First-principles data

| compound | symmetry | system | functional | remark | result | measured |
|---|---|---|---|---|---|---|
| Ba1 Bi1 Sr1(100) | I4/mmm | 5.1 Å thick film | DFT (LDA) | - | ionization potential (IP) 0.4 eV | - |
| Ag2 Ge1 K2 O6 Si1 | C2 | Ni-for-Ag substitution (site 2 of 2), 1 out of 6 | DFT-PBEsol | - | ΔE_sub 0.7 eV | - |
| Co1 Mo2 | I4/mcm | - | PET-OMat-S (machine-learned potential) | without LO-TO splitting | highest optical phonon frequency at Γ 341 cm^-1 | - |
| Hf1 Se8 Sn3 | P-3m1 | two-dimensional (2D) nanosheet, 2-layer | PBE+D3(BJ) | - | cleavage energy Ecl 0.4 J/m^2 | - |
| Al2PbGeI2 | - | Si substituting for Ge in a sheet, 1 in 4 | DFT-PBE | - | cell parameter a 4.064 Å; geometric thickness (center to center of the outermost atoms) 8.655 Å; avg. dopant–NN distance (6 neighbors) 2.753 Å; relative change in area per atom -0.286 % | - |
| Ag2 Cl6 Re1 | R-3 | two-dimensional (2D) nanosheet, 2-layer | HSE06@PBE | - | calculated band-gap energy 2.4 eV | - |
| HfTa2C3 | - | (001) film, about 10 Å thick ({110} on the underlying cubic axes), with W for the outermost Ta | DFT-PBEsol | - | density of electronic states g(E) within roughly 0.2 eV on either side of the Fermi level 0.336 states/eV per atom | - |
| BaCaTi2O6 | P4mm | - | DFT-PBEsol | - | cell parameter a 3.903 Å; lattice parameter c 7.917 Å; density ρ 5.083 g cm⁻³; ⟨dNN⟩ 2.054 Å; mean separation ⟨d⟩ between calcium and its 12 closest neighbors 2.726 Å | - |
| HfZrNbN3 | Imm2 | - | PW91 | - | density of electronic states g(E) within roughly 0.4 eV on either side of the Fermi level 0.331 states/eV per atom | - |
| Hf1 Pt3 S3 Se2 Te3 | - | two-dimensional (2D) nanosheet | WC | doubtful: it includes the strain energy of another functional's geometry | alloy formation energy referenced to the corresponding HfPt₃S₃Se₅ and HfPt₃S₃Te₅ sheets -4.268 meV per atom | - |
| Li | Fm-3m | (001) surface, 19.4 Å film | SCAN | - | surface energy 0.5 J/m^2 | - |
| B2 AlCo | Pm-3m | - | MS2 | doubtful: it includes the strain energy of another functional's geometry | mixing enthalpy (reference states: Al and Co, both in space group Fm-3m) -572.5 meV per atom | - |
| Fe3Ni2 | C2/m | - | DFT-PBE | - | density of electronic states g(E) within roughly 0.4 eV on either side of the Fermi level 1.052 states/eV per atom; spin polarization around the Fermi energy -49.79 %; largest on-site spin moment 2.627 Bohr magnetons | Fe0.6Ni0.4 (alloy, Fm-3m): ordered moment = 2.44 μB (polycrystal, for Fe, 298 K, disordered, neutron scattering) |
| zinc blende indium phosphide | F-43m | - | GFN1-xTB (tight binding) | - | GH 25.25 GPa; E_VRH 67.42 GPa; elastic modulus C11 90.66 GPa; elastic modulus C12 56.73 GPa; elastic modulus C44 32.97 GPa; polycrystalline Poisson's ratio ν (Hill average) 0.335 | shear modulus = 34 GPa, Young's modulus = 95 GPa (polycrystal), C11 = 102.2 GPa (zinc blende, 300 K), C12 = 56 GPa, C44 = 46 GPa (single crystal, 298 K), Poisson's ratio = 0.369 (zincblende, single crystal, 300 K, stress and transverse strain within {111} plane, from measured elastic constants, ultrasonic wave velocities) |
| SnSi4Ge5 | R3m | neutral Ge vacancy (site 4 of 5), 30-atom cell, from the pure elements | DFT (LDA) | - | formation enthalpy 2.7 eV | - |
| beta-GaAlO₃(100) | C2/m | 17.7 Å thick film | DFT-PBE | - | ionization potential (IP) 6.8 eV | - |